Simulation summary

[LC-ωPBE-D3(BJ)/SMD//B3LYP-D4 with no outer waters] ligand-exchange equilibrium [Zr(OH)4(H2O)2] + C3H6O3 ⇌ [Zr(C3H4O3)(OH)2(H2O)3] + H2O in water, ligand, in any protonation state: L-lactate (remark: not checked against measurements, and ωB97M-V/SMD's mean absolute error on binding constants is 8.1 log units): common logarithm of the reaction equilibrium constant at 25 °C = 5.4
[ωB97M-V/C-PCM//B3LYP-D4 with no outer waters] aqueous equilibrium [MoO3(OH)]⁻ + C4H6O6 ⇌ [MoO2(C4H4O6)(OH)(H2O)]⁻, ligand, in any protonation state: L-tartrate (remark: not checked against measurements, and ωB97M-V/SMD's mean absolute error on binding constants is 8.1 log units): common logarithm of the reaction equilibrium constant at 25 °C = 5.8
[LC-ωPBE-D3(BJ)/SMD//B3LYP-D4 with no outer waters and a literature proton hydration energy] the aqueous equilibrium [Ti(OH)4(H2O)2] + HSO3⁻ + H⁺ ⇌ [Ti(SO3)(OH)2(H2O)2] + 2 H2O, ligand, in any protonation state: sulfite (remark: not checked against measurements, and ωB97M-V/SMD's mean absolute error on binding constants is 8.1 log units): common logarithm of the reaction equilibrium constant at 25 °C = 12.4
[PBE0-D3(BJ)/SMD//B3LYP-D4 with no outer waters] reaction [NbO(OH)4(H2O)]⁻ + H2O2 ⇌ [NbO(O2)(OH)2(H2O)2]⁻ + H2O in aqueous solution, ligand, in any protonation state: peroxide (remark: not checked against measurements, and ωB97M-V/SMD's mean absolute error on binding constants is 8.1 log units): common logarithm of the reaction equilibrium constant at 25 °C = 5.6
[PBE0-D3(BJ)/SMD//B3LYP-D4 with 12 explicit outer waters] reaction [Ti(OH)4(H2O)2] + NO3⁻ + H⁺ ⇌ [TiO(NO3)(OH)(H2O)3] + H2O in aqueous solution, ligand, in any protonation state: nitrate (remark: not checked against measurements, and ωB97M-V/SMD's mean absolute error on binding constants is 1.8 log units): common logarithm of the reaction equilibrium constant at 25 °C = 4.0
[r2SCAN-D4/SMD//B3LYP-D4 with 12 explicit outer waters] complexation reaction [MoO4]²⁻ + C6H6O = [MoO3(C6H5O)(OH)]²⁻ in water, ligand, in any protonation state: phenolate (remark: not checked against measurements, and ωB97M-V/SMD's mean absolute error on binding constants is 1.8 log units): common logarithm of the reaction equilibrium constant at 25 °C = -9.5
[LC-ωPBE-D3(BJ)/SMD//B3LYP-D4 with no outer waters] aqueous equilibrium [SiO2F2]²⁻ + HF + H2O ⇌ [SiF3(OH)3]²⁻ (remark: not checked against measurements, and ωB97M-V/SMD's mean absolute error on binding constants is 8.1 log units): common logarithm of the reaction equilibrium constant at 25 °C = 10.9
[PBE0-D3(BJ)/SMD//B3LYP-D4 with 12 explicit outer waters] the aqueous equilibrium [NbOF2(OH)(H2O)2] + HF ⇌ [NbOF3(H2O)2] + H2O (remark: not checked against measurements, and ωB97M-V/SMD's mean absolute error on binding constants is 1.8 log units): common logarithm of the reaction equilibrium constant at 25 °C = 2.9